DFT results

Calculations on beta-HgS [F-43m] (on the lattice of CdS) with PET-OMat-S (machine-learned potential) yield a polycrystalline shear modulus in the Voigt-Reuss-Hill approximation of 17.59 GPa, an aggregate Young's modulus Y (VRH) of 47.93 GPa, a single-crystal elastic constant C11 of 70.64 GPa, a single-crystal elastic constant C12 of 51.82 GPa, a single-crystal elastic constant C44 of 26.71 GPa and a Hill-averaged Poisson ratio of 0.362. In experiments on unstrained HgS (cubic, F-43m), the C44 is 26.4 GPa. In experiments on unstrained HgS (β, F-43m), the C11 is 81.3 GPa (300 K) and the C12 is 62.2 GPa (300 K).

Calculations on Al5B2P7 [Imm2] with DFT (PBE) yield an electron effective mass of 0.35 m_0.